Crystal & Space group & System & Functional & Remark & Result \\
\hline
LiTaO$_{3}$ (lithium tantalate) & R3c & $\mathrm{Fe_{i}}$ diffusion, rhombohedral, +3 charge state, unpaired electrons: 5 & DFT-HSE06 & If the spin changes on the way, to 3 unpaired electrons, the barrier in r2SCAN could be as low as 2.51 eV & energy barrier for three-dimensional migration 2.69 eV \\
GaN (gallium nitride) & P6$_{3}$mc & $\mathrm{F_{i}}$ diffusion, wurtzite, -1 charge state & DFT-HSE06 & - & barrier to migration in the [0 0 1] direction 2.04 eV \\
ZrO$_{2}$ (zirconia) & - & $\mathrm{N_{i}}$ diffusion, monoclinic, +3 charge state & RPA+ on r2SCAN's orbitals & this method missed its lab check & hopping barrier within the (1 0 0) plane 1.80 eV \\
BeO & P63mc & Mg migration by the interstitial mechanism, wurtzite, charge +2 & DFT-HSE06 & In r2SCAN a form with the displaced host atom further from the guest, or the host further rearranged, lies up to 0.2 eV below the lowest compact form & barrier to migration along the (0 0 1) plane 1.07 eV \\
Zn$_{3}$BeS$_{4}$ & I-42m & $\mathrm{S_{i}}$ diffusion, path: the easiest & r2SCAN on a learned potential's paths & - & diffusion energy barrier 0.32 eV \\
Ge (germanium) & - & $\mathrm{He_{i}}$ diffusion, diamond-cubic, neutral & DFT-HSE06 & - & migration barrier in all three dimensions 0.60 eV \\
Y$_{2}$O$_{3}$ (yttrium oxide) & - & diffusion of the $\mathrm{Cl_{O}}$-$\mathrm{Vac_{O}}$ complex, bixbyite, +1 charge state & RPA+ on HSE06's orbitals & At the highest saddle the closed shell isn't the lowest electronic state; If the spin changes on the way, to 2 unpaired electrons, the barrier in r2SCAN could be as low as 2.29 eV; this method missed its lab check & migration barrier in all three dimensions 2.49 eV \\
Cu$_{3}$TaTeSe$_{3}$ & R3m & $\mathrm{Cu_{i}}$ diffusion, ion charge: 1, path: the easiest & r2SCAN on a learned potential's paths & - & diffusion energy barrier 0.17 eV \\
ZnRuO$_{4}$ & P2/c & $\mathrm{Zn_{i}}$ diffusion, ion charge: 2, path: the easiest & r2SCAN on a learned potential's paths & - & diffusion energy barrier 0.55 eV \\
α-copper gallium oxide & - & Cu vacancy migration, ion charge: 1, path: the easiest & r2SCAN on a learned potential's paths & - & diffusion energy barrier 0.98 eV \\
Cu$_{2}$GeS$_{3}$ (copper germanium sulfide) & Imm2 & $\mathrm{Cu_{i}}$ diffusion, path: the easiest & r2SCAN on a learned potential's paths & - & diffusion energy barrier 0.20 eV \\
Na$_{2}$Cu(NO$_{3}$)$_{4}$ & P2$_{1}$/c & $\mathrm{Na_{i}}$ diffusion, ion charge: 1, path: the easiest & HSE06 on a learned potential's paths & - & diffusion energy barrier 0.56 eV \\
BN & F-43m & K migration by the interstitial mechanism, zinc-blende, charge +1 & DFT-HSE06 & - & energy barrier for three-dimensional migration 1.53 eV \\
ordered In$_{0.5}$Ga$_{0.5}$As & - & $\mathrm{Ru_{i}}$ diffusion, ordered zinc-blende, +2 charge state & DFT-HSE06 & At the highest saddle the closed shell isn't the lowest electronic state; If the spin changes on the way, to 2 unpaired electrons, the barrier in r2SCAN could be as low as 0.74 eV; If the spin changes on the way, to 2 unpaired electrons, the barrier in HSE06 could be as low as 0.81 eV & hopping barrier within the (0 0 1) plane 1.00 eV \\
InP (indium phosphide) & - & $\mathrm{Ru_{i}}$ diffusion, zinc-blende, neutral, unpaired electrons: 2 & RPA+ on HSE06's orbitals & - & migration barrier in all three dimensions 0.51 eV \\
GaSb (gallium antimonide) & F-43m & $\mathrm{Hf_{i}}$ diffusion, zinc-blende, +1 charge state, unpaired electrons: 3 & DFT-r2SCAN & If the spin changes on the way, to 1 unpaired electrons, the barrier in r2SCAN could be as low as 1.19 eV & energy barrier for three-dimensional migration 1.57 eV \\
InGaZnO$_{4}$ (IGZO) & P2/m & $\mathrm{Au_{i}}$ diffusion, ordered crystalline, +1 charge state & DFT-r2SCAN & r2SCAN's barrier changed by +0.31 eV from the smaller supercell to the larger, so it may not be converged in the cell's size & barrier to migration in the [0 1 0] direction 1.08 eV; upper-bound migration energy E$_{m}$ parallel to the (0 0 1) plane 1.32 eV; upper bound to the energy barrier for migration in three dimensions 2.78 eV \\
ZnO (zinc oxide) & P6$_{3}$mc & $\mathrm{Sn_{i}}$ diffusion, wurtzite, +2 charge state & DFT-HSE06 & - & barrier to migration along the (0 0 1) plane 1.07 eV \\
SiO2 & - & He migration by the interstitial mechanism, α-quartz, charge 0 & DFT-r2SCAN & this method missed its lab check & ΔE$_{m}$ ([0 0 1] direction) 0.28 eV \\
ZnS (zinc sulfide) & - & $\mathrm{Al_{i}}$ diffusion, zinc-blende, +3 charge state & DFT-HSE06 & In r2SCAN a form with the displaced host atom further from the guest, or the host further rearranged, lies up to 0.3 eV below the lowest compact form; this method missed its lab check & migration barrier in all three dimensions 1.72 eV \\
YOF (yttrium oxyfluoride) & - & Y vacancy migration, rhombohedral, -3 charge state & CCSD(T) embedded in RPA+ & not checked against measurements & migration barrier for a nearest-neighbor hop of 3.58 Å 3.42 eV \\
α-Fe2O3 & R-3c & O migration by the interstitial mechanism, path: the easiest & r2SCAN+U on a learned potential's paths & - & diffusion energy barrier 1.00 eV \\
Ba3BiO & Pm-3m & O migration by the interstitial mechanism, path: the easiest & r2SCAN+rVV10 on a learned potential's paths & - & diffusion energy barrier 0.66 eV \\
Si & - & Hf migration by the interstitial mechanism, diamond-cubic, charge +1, unpaired electrons: 3 & DFT-HSE06 & If the spin changes on the way, to 1 unpaired electrons, the barrier in r2SCAN could be as low as 2.18 eV; If the spin changes on the way, to 1 unpaired electrons, the barrier in HSE06 could be as low as 2.21 eV & migration barrier in all three dimensions 2.56 eV \\
SrTiO$_{3}$ (strontium titanate) & I4/mcm & $\mathrm{Sb_{i}}$ diffusion, tetragonal, +5 charge state & DFT-HSE06 & - & energy barrier for three-dimensional migration 3.79 eV \\
YF$_{3}$ (yttrium fluoride) & - & $\mathrm{B_{i}}$ diffusion, orthorhombic, +3 charge state & RPA+ on HSE06's orbitals & this method missed its lab check & ΔE$_{m}$ ([0 1 0] direction) 1.31 eV \\
La$_{3}$Ag$_{2}$Ga & P4/mmm & La vacancy migration, path: the easiest & r2SCAN on a learned potential's paths & - & diffusion energy barrier 0.06 eV \\
AlN (aluminum nitride) & - & $\mathrm{As_{i}}$ diffusion, wurtzite, -1 charge state & DFT-HSE06 & this method missed its lab check & migration barrier in all three dimensions 1.66 eV \\
GaP (gallium phosphide) & F-43m & $\mathrm{Br_{i}}$ diffusion, zinc-blende, +1 charge state & DFT-HSE06 & - & energy barrier for three-dimensional migration 1.09 eV \\
Y$_{3}$Al$_{5}$O$_{12}$ (YAG) & Ia-3d & $\mathrm{Be_{i}}$ diffusion, garnet, +2 charge state & DFT-HSE06 & - & energy barrier for three-dimensional migration 1.00 eV \\
Al$_{2}$O$_{3}$ (alumina) & - & O vacancy migration, θ-phase, +2 charge state & RPA+ on HSE06's orbitals & not checked against measurements & single-hop energy barrier at the third-shortest hop distance of 2.70 Å 2.74 eV \\
La$_{2}$O$_{3}$ (lanthanum oxide) & - & diffusion of the $\mathrm{N_{O}}$-$\mathrm{Vac_{O}}$ complex, hexagonal, -1 charge state & RPA+ on HSE06's orbitals & At the highest saddle the closed shell isn't the lowest electronic state; this method missed its lab check & hopping barrier within the (0 0 1) plane 2.06 eV \\